Calculations on Nb₄W₃Mo₄ (C2/m) with DFT-HSE06 yield a computed energy gap of 0.00 eV.